First-principles data

Crystal & Space group & Case & Functional & Remark & Result \\
\hline
FeBi2HfO6 & P21/c & (010) surface, 6.0 Å film & HSE06 hybrid DFT & - & calculated band gap 1.55 eV \\
MgSc2Br6 & C2/m & Sc_i^{×}, 27-atom supercell, referenced to the pure elements & HSE06+D3(BJ) & doubtful: it includes the strain energy of another functional's geometry & formation energy 1.24 eV \\
K2PdS2 & Cmc21 & neutral Pd interstitial, 30-atom cell, from the pure elements & r2SCAN meta-GGA & - & formation energy 1.17 eV \\
ZnAl2O4 spinel & Fd-3m & Sn_Zn, 1/8 substitution & r2SCAN meta-GGA & - & calculated widest gap near the Fermi level 2.878 eV; calculated gap between filled and empty levels 2.010 eV \\
In2AlPSb2 & Cm & Mg substituting for Al (next to 2 P and 2 Sb), 1 in 6 & r2SCAN meta-GGA & - & lattice constant a 14.50 Å; lattice constant b 4.348 Å; lattice constant c 12.49 Å; mean distance from the doped site to its 4 nearest neighbours 2.695 Å; change in volume per atom 0.675 % \\
Mg2SnSiN4 & P222_1 & Vac_Sn^{×}, 32-atom supercell, referenced to the pure elements & r2SCAN meta-GGA & - & formation energy 7.23 eV \\
K2MoO2S2 & C2/c & (001)-oriented surface, film 12.3 angstroms in thickness & r2SCAN+rVV10 & - & electron affinity 3.59 eV \\
AlSiP3 & Pnma & (001)-oriented surface, film 9.1 angstroms in thickness & DFT (PBEsol) & - & electron affinity 4.92 eV \\
Nb & - & (111) film, about 11 Å thick, with Ti for the outermost Nb & DFT (PBEsol) & - & density of states within about 0.2 eV of the Fermi level 1.394 states/eV per atom \\
Sb2SSeTe & Cm & two-dimensional (2D) nanosheet, 1 monolayer & r2SCAN+D4 & doubtful & ionization energy 5.56 eV \\
ZrMnGe2 & P4/nmm & - & PBEsol+DMFT & doubtful: the result may owe much to the strain of another method's geometry & largest lasting moment of a d shell in the paramagnet 2.530 μB; largest instantaneous moment of a d shell 3.010 μB \\
K2CaSnO4 & P2/m & Vac_K^{×} (site 1 of 2), 32-atom host supercell & DFT (PBEsol) & doubtful: the moment doesn't fit the electron count, so bands are partly filled on this k-mesh & net spin moment of the cell 0.890 μB; largest spin moment on one atom 0.097 μB \\